With optB88-vdW on rev-vdW-DF2 geometries, we obtain for an ordered monolayer of the carboxylic acid C7H5F9O2 (R-COOH → RCOO* + ½ H2, R = 1H,1H,2H,2H-perfluorohexyl) on clean Ni(111) single-crystal surface (3.21 × 10¹⁴ molecules/cm², 1 per cell) (remark: not checked against measurements; noisy by about 0.05 eV) a surface work function prior to functionalisation of 5.39 eV. With optB88-vdW on rev-vdW-DF2 geometries, we obtain for an ordered monolayer of the carboxylic acid C7HF5O2 (R-COOH → RCOO* + ½ H2, R = pentafluorophenyl) on bare Rh(111) (4.02 molecules per nm², 2 per cell) (remark: not checked against measurements; noisy by about 0.05 eV) a surface work function prior to functionalisation of 5.45 eV.